{"formula": "a single N adatom on Al(100)", "xc": "transition-state theory on PBEsol with r2SCAN+rVV10's prefactor", "remark": "the same calculation in r2SCAN+rVV10 missed its lab check on barriers", "hopping rate per path in the easiest direction at 25 °C [s⁻¹]": 160000, "hopping rate per path in the easiest direction at 100 °C [s⁻¹]": 6.3e+06, "hopping rate per path in the easiest direction at 250 °C [s⁻¹]": 4.3e+08, "hopping rate per path in the easiest direction at 400 °C [s⁻¹]": 4.5e+09}